r2SCAN+rVV10 gives a wurtzite AlN(0001) thin film sandwiched between HfN(110) electrodes under short-circuit conditions (8 cation layers thick, rock-salt HfN strained to match the film, abrupt interfaces, single domain) (remark: this method missed its lab check; includes any change in the interface's bonding) a change in the interfacial barrier E$_{C}$ − E$_{F}$ on ferroelectric switching (P away from minus toward the electrode) of 1.13 eV and an effective screening length λ$_{eff}$ of 0.039 angstrom.